Formula & Symmetry & Theory & Result \\
\hline
La4Zn3Sn & R-3m, no. 166 & DFT-r2SCAN & real dielectric function ε_1(633 nm) -2.9; Im(ε) at 633 nm 21 \\
Sr3U4N9 & R3 & DFT-r2SCAN & E_hull 53 meV/atom; crystal binding energy relative to isolated atoms 5.85 eV/atom; D_calc 8.46 g/cm3; SOC-corrected formation energy -1.496 eV/atom \\
La2Pd2Al & Immm & DFT-r2SCAN & C_abs/V of a small sphere in water (400–700 nm) 22 μm²/μm³; C_abs/V of a small sphere in water (700–1350 nm) 5.1 μm²/μm³ \\
Pd2Pt6B & Fm-3m & DFT-r2SCAN & mean atoms-in-molecules (AIM) charge on Pd 0.17 e; mean atoms-in-molecules (AIM) charge on Pt -0.16 e; mean atoms-in-molecules (AIM) charge on B 0.59 e \\
Ba8CaB6N12 & Pm-3m, no. 221 & DFT-r2SCAN & bulk modulus B_0 69 GPa \\
CaCo2SiAs & I4mm & DFT-r2SCAN & Drude plasma energy ħΩ_p 3.15 eV; RMS Fermi velocity 3.43 ×10⁵ m/s; product of electrical resistivity ρ and carrier mean free path λ 18.1 ×10⁻¹⁶ Ω m²; plasma frequency along the direction where it is lowest 3.02 eV; max. plasma freq. 3.39 eV; ρλ product along the best axis 17.4 ×10⁻¹⁶ Ω m² \\
Gd7Pd3 & P63mc & DFT-r2SCAN & 450 nm reflectance 48 %; 550 nm reflectance 49 %; 633 nm reflectance 56 %; 650 nm reflectance 57 % \\
Sb2Te & Cmcm, no. 63 & r²SCAN+rVV10 & real dielectric function ε_1(633 nm) -33; Im(ε) at 633 nm 13 \\